r2SCAN+D3(BJ) predicts that YSc3CNS2 [C2/m] has a formation energy of -1.93 eV atom⁻¹.